| Compound | Symmetry | Theory | Refractive index n at 4° from [100] (λ = 589 nm) | Refractive index for 589 nm light polarised parallel to the b-axis | n(589 nm) nearly ⊥ ab |
|---|---|---|---|---|---|
| TlHg5Cl11 | C2/m | r²SCAN+rVV10 shifted to the HSE06 gap | 1.92 | 1.93 | 2.20 |